formula	symmetry	functional	εd of occupied Ni states [eV]
rhombohedral NiSiTe	R3̄m, No. 166	r²SCAN+rVV10	-3.22